First-principles data

| compound | case | method | remark | O 1s core ionization energy (relative to the vacuum level of the surface with no adsorbate, calibrated using one experimental peak) [eV] | O 1s binding energy shift relative to the substrate peak [eV] |
|---|---|---|---|---|---|
| (101)-oriented α-cristobalite SiO<sub>2</sub> with a single-silanol surface concentration of 4.9 × 10¹⁴ cm⁻² | O atom (in C4H10AlO3; bonded to O and C; accepting an H bond from O) of the adsorbed product of the step O-AlEt2* + O3 → O-AlEt(CH2CH2-OOOH)* (earlier: AlEt3 monomer binds at O-H and loses Et as C2H6), θ = 0.61 nm⁻² | PBEsol ΔSCF on r2SCAN+rVV10 geometries | its lab check passed, but had no case like this; the product may have lower forms; less sure, as electrons probably drifted into a level that the hole pulls down | 538.86 | 0.92 |
| pristine (-111) facet of m-HfO<sub>2</sub> | surface O atom (bonded to 2 Hf, and to Al of the adsorbate; level with the adsorbate-free surface's top heavy atom) beside intact adsorbed AlCl3, θ = 0.76 nm⁻² | PBEsol ΔSCF on r2SCAN+rVV10 geometries | its lab check passed, but had no case like this | 535.71 | 0.06 |